{"compound": "amorphous oxide with a metal composition of In:Ga:Zn = 1:4:1", "system": "Ga atom (bonded to 5 O; 3.73 Å from the defect) at an O vacancy holding one H (charge -1; as H on metal; the missing O was bonded to 1 In, 1 Ga and 1 Zn; nearest metals Ga at 1.7 Å, In at 2.0 Å, Zn at 2.2 Å, Ga at 3.2 Å and Ga at 3.7 Å)", "method": "DFT (r2SCAN)", "remark": "not checked against measurements; a learned potential made the glass; metals trap two of the electrons, and in HSE06 such forms are almost never as stable as charge +1; without the cell's charged background, about 0.2 eV higher per unit of positive charge; with the core hole its sign may differ", "Ga 1s XPS binding energy shift (initial-state approximation) referenced to the mean of all Ga sites in the defect-free film [eV]": 0.00, "Ga 1s binding energy shift in the initial-state approximation, relative to the same atom without the defect [eV]": 0.17}
{"compound": "clean adatom-covered Si(111)-(2×2) surface", "system": "reaction PCl3(g) → PCl2* + Cl* (dissociative adsorption; PCl2 goes to the Si adatom and Cl to the Si rest atom) at an adatom and the nearest rest atom (bare Si and bare Si), 1.54 nm² surface cell", "method": "r2SCAN+rVV10", "bond distance of the new P-Si bond in the product state [angstrom]": 2.31, "bond distance of the new Cl-Si bond in the product state [angstrom]": 2.09}
{"compound": "aqueous-phase hydrolysis of the Al-O linkage by water in the AlCl₂(H₂O)-OAl(OH)₂(H₂O) cluster representing Al₂O₃", "system": "+3 explicit H2O, pure H2O, hydrolysis", "method": "ωB97M-V/C-PCM//B3LYP-D4", "remark": "this method missed its lab check; the metal has fewer neighbors than in many solids, so may react far more easily than its film; the metal may hold too few waters; ωB97M-V's barriers on metals are below measured ones; forms with a further bridge, which can be much lower, were left out", "Gibbs energy of activation at 25 °C taken as the largest increase from the reactants or any preceding minimum [kJ/mol]": 55.5, "log10 of the per-bond transition state theory rate in s⁻¹ at 25 °C in pure H2O": 3.1}
{"compound": "gaseous SnMe2(OMe)2", "system": "name: dimethoxodimethyltin", "method": "binary-encounter-Bethe (BEB) theory on G0W0 levels//ωB97X-D3(BJ)", "remark": "not checked against measurements", "10 eV total electron ionisation (EI) cross-section [Å²]": 0.00867, "12 eV total electron ionisation (EI) cross-section [Å²]": 0.723, "15 eV total electron ionisation (EI) cross-section [Å²]": 2.40, "20 eV total electron ionisation (EI) cross-section [Å²]": 6.92, "30 eV total electron ionisation (EI) cross-section [Å²]": 13.4, "50 eV total electron ionisation (EI) cross-section [Å²]": 18.8}
{"compound": "diamond-structure Si (Fd-3m) in which O replaces 0.781% of the atoms (N_O = 3.9×10²⁰ cm⁻³)", "system": "periodic doping, neutral dopants in a C2v configuration, cell held at the pristine r2SCAN size and shape, no spin-orbit interaction", "method": "DFT (r2SCAN)", "remark": "not checked against measurements; other states lie between the host-like edges", "calculated doped-minus-undoped band gap difference using the host-like band edges [eV]": 0.045}
{"compound": "reaction cyclo[CCHCHCHCH]* → CHCHCHCHC* on Si-terminated HfSi(210) (axes b < c < a)", "method": "harmonic transition-state theory on r2SCAN+rVV10//rev-vdW-DF2", "remark": "the same calculation in rev-vdW-DF2 missed its lab check on barriers; a much lower path may exist", "log10(kf/s⁻¹) at 200 °C": -6.0, "log10(kf/s⁻¹) at 300 °C": -2.6, "log10(kf/s⁻¹) at 400 °C": -0.2, "300 °C reverse rate constant, log10(k/s⁻¹)": -1.0}
{"compound": "chlorinated α-Al2O3(0001), with 5.1 terminal Cl and 5.1 bridging OH per nm²", "system": "Al atom (in C4H10AlO; bonded to O and C, and to 3 O of the surface) of the adsorbed product of the step O-H* + AlMe2(OiPr) → O-AlMe(OiPr)* + CH4, coverage 0.73 per nm²", "method": "PBEsol ΔSCF on r2SCAN+rVV10 geometries", "remark": "its lab check passed, but had no case like this; the product may have lower forms", "ΔEB(Al 2p3/2) relative to the substrate line [eV]": -0.03}
{"compound": "Cd-doped InSb (F-43m, 4.5×10²⁰ cm⁻³, 3.12% of In sites substituted)", "system": "neutral dopants in a periodic supercell, lattice constants fixed at the undoped r2SCAN+rVV10 values, without SOC", "method": "HSE06 on r2SCAN geometries", "remark": "this method missed its lab check", "Burstein–Moss shift ΔEBM (undoped host, rigid bands, same hole concentration) [eV]": 0.402, "plasma effective mass of holes (undoped host, rigid bands, same carrier density) [mₑ]": 0.370, "unscreened plasma frequency ħω_p (rigid-band model of the undoped host, same hole density) [eV]": 1.30}